At the HSE06 hybrid DFT level, MgLaSn (No. 69) shows a volume of 28.8 Å³ per atom. At the HSE06 hybrid DFT level, gold at the cobalt position (Au_Co) in Nb2Fe3Co (No. 166) (1-in-4 replacement) shows a density of states within about 0.4 eV of the Fermi level of 0.537 states/eV per atom, a spin polarisation near the Fermi level of 39.03 %, a net spin moment of the cell of 43.9 μB and a largest spin moment on one atom of 3.203 μB.